[harmonic transition-state theory on r2SCAN+rVV10//rev-vdW-DF2] conversion of surface-bound cyclo[CH(O)CHCHCHCHCH] to cyclo[CCHCHCH(O)CHCH] by O adatoms, with OH* as co-product, on Mo(110) (remark: the same calculation in rev-vdW-DF2 missed its lab check on barriers): log10 of the forward rate constant in s⁻¹ at 200 °C, per site at unit coverages = -5.3, log10 of the forward rate constant in s⁻¹ at 300 °C, per site at unit coverages = -2.1, log10 of the forward rate constant in s⁻¹ at 400 °C, per site at unit coverages = 0.1, log10 of the reverse rate coefficient in s⁻¹ per surface site at 300 °C, for unit coverages of the reacting species = 8.0
[harmonic transition-state theory on RPBE//rev-vdW-DF2] dissociation of adsorbed CH2CNC into adsorbed CHCNC and H on Ru(10-15): log10(k1/s⁻¹), forward step, T = 200 °C = 3.8, log10(k1/s⁻¹), forward step, T = 300 °C = 5.5, log10(k1/s⁻¹), forward step, T = 400 °C = 6.7, log10 of the reverse rate coefficient in s⁻¹ per surface site at 300 °C, for unit coverages of the reacting species = 6.8